Calculated properties

HSE06 run on V_O near the interface of SiO2 and Si3N4, with SiO2 on top, within a-SiO2, 1.5 Å beyond interface 1, first shell of 2 Si (remark: one site in one model; includes a wider rearrangement of the stack; not converged with the cell's size; this method missed its lab check) finished: Fermi level above the amorphous Si3N4 VBM at which charge states +2 and 0 have equal formation energy = 0.03 eV, depth of the (+2/0) defect level below the conduction band edge of amorphous Si3N4 = 4.41 eV, Fermi level above the amorphous SiO2 VBM at which charge states +2 and 0 have equal formation energy = 2.44 eV, depth of the (+2/0) defect level below the conduction band edge of amorphous SiO2 = 5.03 eV